Simulation summary

CsBiIn$_2$Br$_6$ [R3] was studied in r2SCAN+rVV10, where its electron effective mass in the ab plane equals 1.1 m0 and its m$_e$*[001] equals 2.0 m0.
Rb3PuNb2O8 (rubidium plutonium niobium oxide) [P-3m1] was studied in DFT-r2SCAN, where its electron effective mass in the ab plane equals 3.4 m0.
TlAc(PO4)2 [R-3] was studied in DFT-r2SCAN, where its electron effective mass in the ab plane equals 0.89 m0 and its m$_e$*[001] equals 0.77 m0.
Within r2SCAN+U+rVV10, WTeBr$_9$ [P2$_1$/m] is found to have a b-axis electron effective mass of 2.0 m0, an electron m* at 19° relative to the a–b plane normal of 5.8 m0 and an electron effective mass along a direction 19° from [100] of 34 m0.